Computed values

reaction NiCp(NO)* → Ni(cyclo[CCHCHCHCH])(NO)* + H* on Si-terminated NiSi2(111) precovered with 5.2 CH3 per nm², lateral cell area: 1.15 nm² by rev-vdW-DF2 (remark: this method missed its lab check on clean surfaces' barriers) -> reaction barrier measured from the adsorbed reactant 1.47 eV, TS energy vs. gas-phase reactant 0.47 eV
cyclo[CH2CH2CH2CH2CH2CH2CH2CH]* + * → cyclo[CH2CH2CH2CH2CH2CH2CHCH]* + H* over Rh(100) by RPBE//rev-vdW-DF2 -> reaction barrier measured from the adsorbed reactant 0.11 eV
loss of one H from SiH3OC(CH3)(CHC(CH3)(O))* to form SiH2OC(CH3)(CHC(CH3)(O))* and H* on iridium (100) by RPBE//rev-vdW-DF2 (remark: a lower, chelated state may have been missed; it probably has a faster way to split; the saddle is mainly another motion than the bond's breaking) -> reaction barrier measured from the adsorbed reactant 0.14 eV
CH3CH(CH3)OH(ads) → CH3CH(CH3)O(ads) + H(ads) on Mo(110) at a C6H6 precoverage of 1.7 nm⁻², lateral cell area: 1.75 nm² by RPBE//rev-vdW-DF2 (remark: the reactant is unbound in this method, so this means little) -> reaction barrier measured from the adsorbed reactant 0.32 eV
elementary step CH3Br* → CH3* + Br* on the Si-terminated (210) surface of HfSi (cell with b < c < a) by RPBE//rev-vdW-DF2 -> reaction barrier measured from the adsorbed reactant 0.80 eV, TS energy vs. gas-phase reactant 0.49 eV
reaction CoCp(CO)2* → Co(CO)2* + (Cp)* on Co(0001) by optB88-vdW//rev-vdW-DF2 (remark: the same calculation in rev-vdW-DF2 missed its lab check; the path may rise further; only an estimate, as no saddle converged) -> reaction barrier measured from the adsorbed reactant 1.28 eV, TS energy vs. gas-phase reactant -1.18 eV
the reaction CHOH* → COH* + H* on Al-terminated D023-ZrAl3(110) by r2SCAN+rVV10//rev-vdW-DF2 (remark: the same calculation in rev-vdW-DF2 missed its lab check) -> reaction barrier measured from the adsorbed reactant 1.15 eV
splitting of adsorbed MoBr4 into adsorbed MoBr3 and one bromine adatom on Si-terminated Mo3Si(110) with silicon predeposited at an areal density of 8.9 atoms/nm², lateral cell area: 1.35 nm² by optB88-vdW//rev-vdW-DF2 (remark: the same calculation in rev-vdW-DF2 missed its lab check on clean surfaces' barriers; an adsorbed state may be short-lived; the saddle has no imaginary mode on a rigid slab) -> reaction barrier measured from the adsorbed reactant 0.00 eV
CH3CC(ads) → CH2CC(ads) + H(ads) on Ti5Si3(0001) with mixed Si/Ti termination by rev-vdW-DF2 (remark: this method missed its lab check; the program warned about an electronic state) -> reaction barrier measured from the adsorbed reactant 1.43 eV
AlI3* → AlI2* + I* on a NiAl(110) slab (Al/Ni-terminated) with a preadsorbed Cp coverage of 3.7 nm⁻², lateral cell area: 1.64 nm² by optB88-vdW//rev-vdW-DF2 (remark: the same calculation in rev-vdW-DF2 missed its lab check on clean surfaces' barriers; an adsorbed state may be short-lived; it may split as it lands; the barrier may be too high, as the path starts above the reactants' lowest state; the saddle has no imaginary mode on a rigid slab) -> reaction barrier measured from the adsorbed reactant 1.61 eV
RuOF4* → RuF4* + O* on Ru(0001) precovered with 11.8 H/nm², lateral cell area: 1.02 nm² by optB88-vdW//rev-vdW-DF2 (remark: the same calculation in rev-vdW-DF2 missed its lab check on clean surfaces' barriers) -> reaction barrier measured from the adsorbed reactant 0.34 eV, TS energy vs. gas-phase reactant -2.78 eV, TS energy shift, covered minus clean surface, gas-referenced 1.86 eV
cyclo[CCHCHCHCHCH]* → CHCHCHCHCHC* on the Al/Ru-terminated (110) surface of RuAl by RPBE//rev-vdW-DF2 -> reaction barrier measured from the adsorbed reactant 0.57 eV
reaction CH3OH* → CH3* + OH* on Al/Cu-terminated θ-CuAl2(101) by RPBE//rev-vdW-DF2 -> reaction barrier measured from the adsorbed reactant 1.24 eV, TS energy vs. gas-phase reactant 1.00 eV
RuCl2(CO)3(ads) → RuCl(CO)3(ads) + Cl(ads) over H-precovered (10.3 per nm²) Ru/Si-terminated RuSi(110) of the CsCl type, lateral cell area: 0.97 nm² by optB88-vdW//rev-vdW-DF2 (remark: the same calculation in rev-vdW-DF2 missed its lab check on clean surfaces' barriers) -> reaction barrier measured from the adsorbed reactant 0.35 eV, TS energy vs. gas-phase reactant -1.56 eV, TS energy shift, covered minus clean surface, gas-referenced 1.25 eV
PF2(ads) → PF(ads) + F(ads) on CoSi2(110) with mixed Co/Si termination by optB88-vdW//rev-vdW-DF2 (remark: the same calculation in rev-vdW-DF2 missed its lab check) -> reaction barrier measured from the adsorbed reactant 0.59 eV
the reaction Ti(N(CH3)2)3(Cp)* → Ti(cyclo[CCHCHCHCH])(N(CH3)2)3* + H* on Si-terminated C54-TiSi2(111) precovered with 2.8 (Cp) per nm², 1.82 nm² cell by optB88-vdW//rev-vdW-DF2 (remark: the same calculation in rev-vdW-DF2 missed its lab check on clean surfaces' barriers) -> reaction barrier measured from the adsorbed reactant 1.61 eV, TS energy vs. gas-phase reactant 0.66 eV